Within ωB97M-V//ωB97X-D3(BJ), the precursor complex for the gas-phase TaCl$_5$ + SiHCl → Ta(SiHCl$_2$)Cl$_4$ insertion (spin-zero state) (remark: not checked against measurements) is found to have a relative enthalpy ΔH at 298 K (isolated reactants taken as zero) of -96.1 kJ mol⁻¹.
The etch step SOCl2(g) → Cl (on 2 Hf) + SOCl (on 2 Hf and 1 O), with the surface's Hf-O parted (SOCl2 breaking its S-Cl bond) on adsorbate-free m-HfO$_2$(001) (1.06 nm² surface cell) was studied in r²SCAN+rVV10 (remark: not checked against measurements; the surface is metastable, as it has a lower form), where its ΔE$_{ads}$ before reaction (negative if bound) equals -1.48 eV and its ΔE$_{rxn}$ (separated reactants → product) equals -3.38 eV.
Within rev-vdW-DF2, the band of the Ga-O stretch of O bonded to Ga and Hf (mixed with the bend of OH bonded to Hf; the lower in wavenumber of 2 such; 2 modes per cell) at the reacting site after the step Hf-O-H* + GaMe3 → Hf-O-GaMe2* + CH4 (earlier: HfCl4 binds at O-H and loses Cl as HCl, then H2O replaces the grafted group's Cl with OH, releasing HCl (three times)) on Q³ α-cristobalite SiO$_2$(101) surface (4.9 SiOH nm⁻²) (cell area 1.6 nm²) (remark: not checked against measurements; the product may have lower forms; less sure, as it couples to atoms that were held) is found to have an IR intensity per cell from the dynamic dipole normal to the surface of 78 km/mol.
Within r²SCAN+rVV10, the reaction PHC(CH3)3* → PH2* + CH2C(CH3)2(g) (β-hydride elimination; the group's β H atom goes to the P atom that bore the alkyl) at the two atoms of one dimer (Si-PHC(CH3)3 and Si-H) on otherwise H-covered Si(001)-2×1 (2.36 nm² cell) (remark: a structure isn't fully relaxed) is found to have a d(H–P) at the TS (bond formed) of 1.94 Å, a R(C-H) in the transition-state geometry, bond broken of 1.20 Å, a TS bond length of the shorter of the two P–C bonds that are cleaved of 2.93 Å, a TS bond length of the longer of the two P–C bonds that are cleaved of 3.01 Å and a lower limit of the transition-state imaginary frequency of 198 cm-1.
Within r2SCAN, an O atom (bonded to 3 In and 1 Ga; 3.41 Å from the defect) at interstitial H (charge +1; as a hydroxyl; nearest metals Ga at 2.3 Å, In at 2.4 Å, Ga at 2.6 Å, In at 3.0 Å and In at 3.4 Å) in amorphous In-Ga-O with In:Ga = 2:1 (remark: such values missed their lab check; a learned potential made the glass) is found to have an electric quadrupole coupling constant C_Q of the O-17 nucleus of -3.73 MHz and an electric field gradient asymmetry parameter of 0.66.
Zr on Y's site next to Zr on Y's site in cubic Y2O3 [Ia-3] (charge -1, spin 1/2, on the Y site with 6 O at a mean 2.28 Å and the Y site with 6 O at a mean 2.28 Å, about C1 symmetry, nucleus: O with 4 Y at 2.24 to 2.34 Å, 4.05 Å from the atom with the most spin) was studied in DD-PBE0 on HSE06 geometries, where its ¹⁷O hyperfine coupling (A$_{xx}$ + A$_{yy}$ + A$_{zz}$)/3 equals -10.0 MHz, its anisotropic ¹⁷O hyperfine coupling constant b (A∥ = a + 2b) equals -2.31 MHz, its eQV_zz/h at the ¹⁷O nucleus equals -0.78 MHz and its integrated spin magnetization in the atom's Voronoi volume equals 0.041 electrons.
Mo on Si's site in 4H-SiC [P63mc] (4H polytype, charge 0, spin 1, on the quasi-cubic site of Si, about C3v symmetry, nucleus: Si with 4 C at 1.86 to 1.89 Å, 3.12 Å from the atom with the most spin, mean of 9 alike) was studied in r²SCAN on HSE06 geometries (remark: the isotropic part lacks core polarization), where its ²⁹Si isotropic hf coupling (A$_{xx}$ + A$_{yy}$ + A$_{zz}$)/3 equals -26.1 MHz and its ²⁹Si anisotropic hyperfine parameter b (with A∥ = a + 2b) equals -1.53 MHz.
Within rev-vdW-DF2, the dissociation of BH$_2$N(C(CH$_3$)(NCH$_3$))(CH$_3$)* into BHN(C(CH$_3$)(NCH$_3$))(CH$_3$)* and H* on Ru(10$\bar{1}$1) (remark: not checked against measurements; a lower, chelated state may have been missed) is found to have a ΔE of reaction with adsorbates at infinite separation of -0.34 eV.
The band of the rock of CH3 bonded to Si (the highest in wavenumber of 3 such; one mode per cell) at the reacting site after the step O-H* + O-SiMe2(NMe2)* → (O)2SiMe2* + HNMe2 (earlier: SiMe2(NMe2)2 binds at O-H and loses NMe2 as HNMe2) on α-Al$_2$O$_3$(0001) (hydroxylated, bridging OH: 15.3 nm⁻²) (cell area 1.4 nm²) was studied in PBEsol (remark: not checked against measurements; the product may have lower forms), where its IR intensity per cell from the dynamic dipole normal to the surface equals 0.6 km/mol.
Within r²SCAN ΔSCF on r²SCAN+rVV10 geometries, a C atom (bonded to H and 2 C, and to Co of the surface; one of 3 alike) of intact adsorbed benzotriazole on clean Co(0001) surface (coverage = 1.19/nm2) (remark: its lab check passed, but had no case like this) is found to have a C 1s core-level binding energy relative to E$_F$ (calibrated against one experimental peak) of 284.59 eV.
the aqueous cleavage of the W-N bond of WO2(OH)-NHWO2OH (a cluster model of the oxidised surface of a nitride of W) by HF (3 further explicit waters, etchant at 1 mol/L, a path on which the metal first binds the new group) was studied in ωB97M-V/SMD//B3LYP-D4 (remark: this method missed its lab check; the metal has fewer neighbors than in many solids, so may react far more easily than its film; the metal may hold too few waters; ωB97M-V's barriers on metals are below measured ones; forms with a further bridge, which can be much lower, were left out), where its ΔE‡_elec(gas) contribution to ΔG‡ (25 °C) equals 44.0 kJ mol⁻¹, its solvation part of ΔG$_{act}$ (continuum model, T = 25 °C) equals -26.2 kJ mol⁻¹, its vibrational zero-point term in the activation Gibbs energy at T = 25 °C equals -7.2 kJ mol⁻¹, its thermal enthalpy contribution to the Gibbs free energy of activation at 25 °C equals 2.0 kJ mol⁻¹ and its entropy term (-TΔS) of the free energy barrier at 25 °C equals -4.6 kJ mol⁻¹.
Within PW6B95-D3(BJ)//ωB97X-D3(BJ), the vapor-phase conversion of VCl$_4$ to V(N(CH$_3$)$_2$)Cl$_3$ by ligand exchange with SiH$_3$N(CH$_3$)$_2$ (byproduct SiH$_3$Cl) (remark: not checked against measurements) is found to have a 298 K reaction enthalpy of -55.5 kJ mol⁻¹.
An In atom (bonded to 5 O at 2.08 to 2.18 Å) in amorphous In-Zn-O with In:Zn = 2:1 (defect-free, melt-quenched sample 6) was studied in r2SCAN (remark: such values missed their lab check, which had only other elements; a learned potential made the glass), where its indium-115 quadrupolar coupling C_Q equals -136 MHz and its electric field gradient asymmetry parameter equals 0.84.
Within LAK with a full core hole on r²SCAN geometries, an O atom (neighbours Ga at 1.80 Å (which has 4 O), Ga at 1.89 Å (4 O), Zn at 1.98 Å (4 O)) in amorphous Ga-Zn oxide (Ga:Zn = 1:2) (defect-free, quenched sample 3, 1 eV broadening, energy scale calibrated to ZnO's measured peak) (remark: not checked against measurements; a learned potential made the glass) is found to have an O K-edge absorption cross section at the 1st of 2 peaks of 1.15 Mb and a peak absorption cross section at the oxygen K edge (2nd peak out of 2) of 0.41 Mb.
Within PBEsol ΔSCF on r²SCAN geometries, an O atom (bonded to 3 Al at 1.70 to 1.86 Å; 2.7 Å from the defect's centre; 3.3 Å into the amorphous Al2O3 from the electrode's outer plane) at interstitial O (1.4 Å outside the electrode's outer plane) in a stack of amorphous Al2O3 between W(110) electrodes with 6.2 more O per nm² (remark: atoms' shifts narrowly missed their lab check; one small model of the interface; the stack has a lower, rebuilt form; the oxide's binding energies are probably too high) is found to have an O 1s BE (vs. E$_F$, calibrated to one measured line) of 531.78 eV.
Within r²SCAN+rVV10, the reaction Al(dmae)2* + F* + Hdmae(g) → Al(dmae)3* + HF(g) (dmae = 2-dimethylaminoethoxide) at the added Al atom (originally bonded to 5 F) on α-AlF$_3$ (01$\bar{1}$2) surface with one additional AlF$_3$ unit on it (1.92 nm² surface cell) (remark: not checked against measurements) is found to have a reaction energy of the ligand's uptake of -0.25 eV.
A Zn atom (neighbours O at 1.91, 1.99 and 2.06 Å; H at 1.63 Å; nearest metal Zn at 2.71 Å; 1.63 Å from the defect) at an O vacancy holding one H (charge -1; as H on metal; the missing O was bonded to 3 In and 1 Zn; nearest metals Zn at 2.1 Å, In at 2.3 Å, In at 2.5 Å, In at 2.5 Å and In at 2.8 Å) in reduced-density amorphous InGaZnO$_4$ (ρ = 5.53 g cm⁻³) was studied in LAK ΔSCF on r²SCAN geometries (remark: not checked against measurements; a learned potential made the glass; it may ionize in a larger cell; metals trap two of the electrons, and in HSE06 such forms are almost never as stable as charge +1; without the cell's charged background, about 0.2 eV higher per unit of positive charge), where its XPS chemical shift ΔE$_b$ of the Zn 2p level relative to its mean in the defect-free film equals 0.27 eV.
Within RPBE//rev-vdW-DF2, the Ir(acac)(CO)$_2$* → Ir(CO)$_2$* + acac* step on Ir(211) with 7.7 NH per 100 Å² preadsorbed (1.82 nm² cell, acac: acetylacetonate) (remark: it may split as it lands; the reactant is unbound in this method, so this means little) is found to have an activation energy from the adsorbed reactant of 0.17 eV.
Within r2SCAN, an In atom (bonded to 5 O; to 6 O without the defect; 3.64 Å from the defect) at interstitial H (charge -1; as a hydroxyl; nearest metals In at 2.6 Å, In at 2.7 Å, In at 2.7 Å, In at 3.0 Å and In at 3.1 Å) in amorphous In-Zn-O with In:Zn = 5:1 (remark: not checked against measurements; a learned potential made the glass; it may ionize in a larger cell; metals trap two of the electrons, and in HSE06 such forms are almost never as stable as charge +1; includes a lasting rearrangement of the glass; without the cell's charged background, about 0.2 eV higher per unit of positive charge; with the core hole its sign may differ) is found to have an initial-state In 1s core-level binding energy shift relative to the In average in the defect-free film of 0.42 eV and a change in the atom's initial-state In 1s binding energy on introducing the defect of 0.31 eV.
Within HSE06, Bi on S's site in stibnite Sb2S3 [Pnma] (on the 4c site with 3 Sb neighbours at a mean 2.75 Å) (remark: spin-orbit coupling matters here, and is left out; a charge may not be stable; an unsure finite-size correction; not checked against measurements) is found to have a (+5/+7) CTL above the VBM of 0.10 eV and a (+5/+7) CTL below the CBM of 1.74 eV.
Within r²SCAN+rVV10, a polar o-phase (Pca21) ZrO$_2$ (010) film with 6 layers of metal ions and vacuum on both sides (c-axis polarization, (2×1) surface cell, unpassivated, 1 Ti on Zr sites in a 54 Å² cell, dopants in the second cation layer) (remark: not checked against measurements) is found to have an average ECN of Ti of 5.7, a mean distance from Ti to its bonded neighbours of 1.953 Å, an average net Bader charge per Ti atom of 2.33 e and an avg. bond-vector change (far from dopants) of 0.02 Å.
Within optB88-vdW//rev-vdW-DF2, F atom transfer from adsorbed AlHF$_2$ to the Al-terminated NiAl(100) surface, leaving AlHF* (remark: the same calculation in rev-vdW-DF2 missed its lab check) is found to have an activation energy from the adsorbed reactant of 0.44 eV and an E$_{TS}$ relative to the gas-phase reactant of -2.13 eV.
oxygen vacancy near the a-La$_2$O$_3$/a-HfO$_2$ interface (a-HfO$_2$ side, 0.4 Å from interface 2, local coordination 3 Hf + 1 La) was studied in HSE06 (remark: one site in one model; not converged with the cell's size; a lower structure may be missing; this method missed its lab check; includes rebonding), where its mass-weighted distortion ΔQ (+2/0) equals 22.6 amu^½ Å.
Within optB86b-vdW, an antiparallel bilayer of CdCl2 on GaSe midway between AbbA BaC and AbbA CbA stacking (stacking sequence read from the bottom up, capital letters denote anions, lattice-matched by strain) (remark: not checked against measurements; sensitive to the choice of valence shells) is found to have a relative stacking energy (AbbA BaC set to zero) of 12.70 meV per unit cell and a vertical distance between the nearest atomic planes of adjacent layers of 3.227 Å.